AlAu₂Sc (space group Fm3̄m, No. 225) / PBEsol, quasi-harmonic to first order / mean linear thermal expansion at 300 K by PBEsol: 16.2 10⁻⁶/K / mean linear thermal expansion from 300 to 1000 K by PBEsol: 16.7 10⁻⁶/K / mean Grüneisen parameter at 300 K by PBEsol: 2.71